Computed values

Crystal  Symmetry  System  Theory  Remark  Result  expt.
InSb-IV  Cmcm  -  r2SCAN+rVV10  -  indium phonon band centre 81 1/cm; antimony phonon band centre 92 1/cm  -
LaPdGa6  P4/mmm  Pd 3d5/2 core level  HSE06  -  binding energy EB (EF = 0) 335.04 eV  -
Sr4P2Te  Fd-3m  for T = 300 K  r2SCAN+rVV10  -  lattice thermal conductivity (kL) 2.0 W/m·K; lattice thermal conductivity without isotope scattering 2.1 W/m·K; lattice thermal conductivity including grain-boundary scattering (100 nm grains) 1.5 W/m·K; thermal diffusivity of the lattice 2.0 mm²/s; isochoric heat capacity per unit volume 1.01 MJ/(m³ K); heat-capacity-weighted mean anharmonic linewidth relative to frequency (%) 2.0  -
Ca3LaRhO6  R-3c  -  r2SCAN  -  largest phonon frequency in the Brillouin zone 599 1/cm; maximum ωLO(Γ) 599 1/cm; ⟨ωph⟩ 291 1/cm; θD (from mean phonon frequency) 559 K; width of the widest forbidden frequency range between phonon bands 0 1/cm; energy of zero-point lattice vibrations 54.2 meV atom⁻¹  -
sodium uranate(V)  Pnma  -  r2SCAN+U and HSE06  -  frequency of the strongest IR mode 435 1/cm; IR intensity of the most intense mode 1780 km/mol; total IR intensity 6380 km/mol; largest ωLO among the polar modes 738 1/cm  -
indium(III) oxide  Pnma  conduction electrons  r2SCAN with spin–orbit coupling  The undoped crystal's own electrons and holes change the coefficient by 10 μV/K or more up to 10¹⁸ per cm³ at 900 K, and the second set's often at heavier doping and lower temperature too. Those values hang on the gap, and on giving electrons and holes the same relaxation time. r2SCAN usually makes a gap too narrow. HSE06 gives these bands a gap of 1.68 eV  Seebeck coefficient at 600 K and a carrier concentration of 1e+18 cm⁻³ -340 uV/K; Seebeck coefficient at 600 K and a carrier concentration of 1e+19 cm⁻³ -160 uV/K; Seebeck coefficient at 600 K and a carrier concentration of 1e+20 cm⁻³ -49 uV/K  -
alpha-Sn  Fd-3m  -  r2SCAN  -  formation energy per atom 0.00 eV/atom  formation enthalpy = -2 kJ/mol (α, cubic, relative to β-Sn)
SrMg2As2  P-3m1  conduction electrons  r2SCAN with spin–orbit coupling  -  Seebeck coefficient at 900 K and a carrier concentration of 1e+18 cm⁻³ -670 uV/K; Seebeck coefficient at 900 K and a carrier concentration of 1e+19 cm⁻³ -472 uV/K; Seebeck coefficient at 900 K and a carrier concentration of 1e+20 cm⁻³ -277 uV/K; Seebeck coefficient at 900 K and a carrier concentration of 1e+21 cm⁻³ -102 uV/K  -